Simulation summary

With r2SCAN+SOC, we obtain for ordered BaSr$_{0.5}$Ca$_{3.5}$Cd (I4mm, No. 107) a formation energy of -0.1 eV per atom.

Calculations on GaAl$_6$P$_3$As$_4$ (R3m, No. 160) with HSE yield an electron effective mass of 0.33 electron masses.

Calculations on ordered Ga$_{0.8}$Al$_{0.2}$Sb (R3m, No. 160) with DFT-LDA (remark: doubtful: the gap is so narrow that the bands may be crossed or inverted) yield a calculated band gap of 0.0 eV. Experimentally, Ga0.8Al0.2Sb (alloy, F-43m) has a band gap of 0.94 eV (300 K, cast ingot, p-type 8.6e17 to 2.8e18 cm-3, optical).

Calculations on MnNb$_4$ (I4/m, No. 87) (+2% biaxial strain in the (001) plane) with PET-MAD-S 1.6 (machine-learned potential) yield a lowest optical phonon at the zone centre (negative if imaginary) of 134.5 cm⁻¹.